When Rh–O bond cleavage in adsorbed RhO on Rh(100), leaving Rh* and O* is calculated with r²SCAN+rVV10//rev-vdW-DF2 (remark: this method puts whole depositions too far uphill), the reaction energy for separately adsorbed reactants and products is -0.12 eV.
When the reaction N-WF3(NH2)2* + NH3 → N-WF2(NH2)3* + HF (co-reactant's ligand exchange; following N-H* + WF6 → N-WF5* + HF and then N-WF5* + NH3 → N-WF4(NH2)* + HF and then N-WF4(NH2)* + NH3 → N-WF3(NH2)2* + HF; the grafted W is bonded to one N of the surface; one surface proton has also moved) on β-Si3N4(0001) (NH2: 6.0/nm², NH: 6.0/nm²) (1.50 nm² cell) is calculated with HSE06-D3(BJ)//r²SCAN+rVV10 (remark: not checked against measurements), the E(separated products) − E(separated reactants) is 1.15 eV, the overall reaction energy at the most favourable site found (isolated reactants → isolated products) is 0.94 eV, the reaction energy ΔE from non-interacting reactants to adsorbed products, desorption not included is -0.15 eV and the E_des of the gas-phase product is 1.31 eV.
We ran r²SCAN+rVV10 on the reaction CH3* + H* → CH4(g) (recombinative desorption) at facing atoms of two dimer rows (Ge-CH3 and Ge-H) on Si(001) 2×1 surface without co-adsorbates (2.36 nm² cell) (remark: not checked against measurements; a bare dimer is flat rather than buckled in some state; a state with two lone dangling bonds may have a lower, spin-polarized form) and found that its overall reaction energy, products separated is 0.81 eV.
When the etch step F(g) → F (on the site's own Ge), with none of the surface's bonds parted (the first reaction of F• near the Ge-Ge back bond of (*Ge)3GeCl) on chlorine-terminated germanium (111) with one Ge-Cl bond per top-layer atom (1.25 nm² cell) is calculated with r²SCAN+rVV10 (remark: not checked against measurements; a state is metallic, and so sensitive to the k-mesh), the relative energy of the product (separated reactants = 0) is -2.57 eV.
We ran r²SCAN+rVV10//rev-vdW-DF2 on the loss of one H atom from adsorbed CHCHCHCHC to the Pt(111) surface, leaving CCHCHCHC* and H* (remark: not checked against measurements) and found that its reaction energy for separately adsorbed reactants and products is -0.11 eV.
We ran r²SCAN+rVV10//rev-vdW-DF2 on CHCNH* → CHCN* + H* on Al/Cu-terminated η2-CuAl(001) (axes b < c < a) (remark: not checked against measurements) and found that its reaction energy for separately adsorbed reactants and products is -0.26 eV.
We ran PBE0-D3(BJ) on r²SCAN+rVV10 geometries on the reaction Si-O + H2 → Si-H + H-O of one molecule with one Si-O bond in bond-switch-generated a-SiO2 of normal density (mean over 3 typical bonds) (remark: the same calculation in r2SCAN+rVV10 missed its lab check on reaction energies; the glass is a bond-switching model) and found that its reaction energy relative to the gas-phase molecule and the pristine glass (negative = exothermic) is 1.47 eV.
We ran RPBE//rev-vdW-DF2 on hydrogen loss from adsorbed SiHCH2CHCH2 (SiHCH2CHCH2* → SiCH2CHCH2* + H*) on the Ni/Si-terminated NiSi(010) slab with bulk axes b < a < c (remark: not checked against measurements) and found that its reaction energy for separately adsorbed reactants and products is 0.07 eV.
We ran rev-vdW-DF2 on the loss of one H atom from adsorbed CCH2NH2 to the Co/Si-terminated CoSi2(110) surface, leaving CCHNH2* and H* (remark: not checked against measurements) and found that its reaction energy for separately adsorbed reactants and products is 0.19 eV.
We ran RPBE//rev-vdW-DF2 on Al(CH3)ClI* → AlClI* + CH3* on D0₂₃ ZrAl3(110) (Al-terminated) (remark: this method puts whole depositions too far uphill) and found that its reaction energy for separately adsorbed reactants and products is 0.10 eV.
We ran RPBE//rev-vdW-DF2 on the reaction Ir(C2H4)2(Cp)* → Ir(cyclo[CCHCHCHCH])(C2H4)2* + H* on Ir(211) (remark: this method puts whole depositions too far uphill; an adsorbate's ring lies on the surface, and has nearly left its metal) and found that its reaction energy for separately adsorbed reactants and products is -0.68 eV.
When the reaction Al(iPr-amd)(CH3)2* → Al(iPr-amd)(CH3)* + CH3* on Co(0001) (iPr-amd: N,N'-diisopropylacetamidinate) is calculated with RPBE//rev-vdW-DF2 (remark: this method puts whole depositions too far uphill), the reaction energy for separately adsorbed reactants and products is 0.02 eV.
We ran r²SCAN+rVV10//rev-vdW-DF2 on the reaction Cu(vtms)* → Cu* + vtms* on Al/Cu-terminated θ-CuAl2(101) (vtms: vinyltrimethylsilane, SiC5H12) (remark: this method puts whole depositions too far uphill) and found that its reaction energy for separately adsorbed reactants and products is 0.06 eV.
When the reaction Hf(CH3)(Cp)* → Hf(Cp)* + CH3* on Hf/N-terminated HfN(100) is calculated with RPBE//rev-vdW-DF2 (remark: this method puts whole depositions too far uphill), the reaction energy for separately adsorbed reactants and products is 0.21 eV.
When the reaction Ti(CH3)2Cp2* → Ti(CH3)2(Cp)* + (Cp)* on Si/Ti-terminated C54-TiSi2(131) (axes a < b < c) is calculated with optB88-vdW//rev-vdW-DF2 (remark: this method puts whole depositions too far uphill), the reaction energy for separately adsorbed reactants and products is -2.09 eV.
When the reaction Al(CH2CHCH2)(C2H5)* → Al(CH2CHCH2)* + C2H5* on Al-terminated NiAl(100) is calculated with RPBE//rev-vdW-DF2 (remark: this method puts whole depositions too far uphill), the reaction energy for separately adsorbed reactants and products is 0.06 eV.